Computed values

bare α-Al2O3(0001), surface O atom (bonded to H and 3 Al; donating an H bond to O; 0.1 Å below the adsorbate-free surface's top heavy atom) beside reacted acetic acid (split into C2H3O2 (on Al) and H (on O)), coverage 0.73 per nm² / PBEsol ΔSCF on r²SCAN+rVV10 geometries (remark: other products may be lower) / BE(O 1s) relative to E_vac of the surface prior to adsorption (single-line experimental calibration) 537.28 eV / O 1s chemical shift referenced to the substrate's own O 1s line 1.82 eV